DFT results

crystal, space group, functional, B_0 [GPa]
Zr2Ti2N3, C2/m, DFT-r2SCAN, 220
Y3SnN2, P63/mmc, DFT-r2SCAN, 116
Cd₂Ge₃O₈, C2/m, DFT-r2SCAN, 165
hexagonal antiperovskite Ba₃BiN, -, DFT-r2SCAN, 27
Ti2Si2O7, C2/m, r2SCAN+rVV10, 180
ordered PdSe₀.₅S₀.₅, P4̄m2, r2SCAN+rVV10, 104
Zr₅Sn₃O, P6₃/mcm, DFT-r2SCAN, 130
Mg₂Ni₃O₈, R3̄m, r2SCAN+U, 115
Hf₂CuSi₄, Cmcm, DFT-r2SCAN, 140
Mo2As3, C2/m, DFT-r2SCAN, 124
Ba2BiO4, I4/mmm, DFT-r2SCAN, 98
Sc₄Bi₃Se, Cmmm, DFT-r2SCAN, 68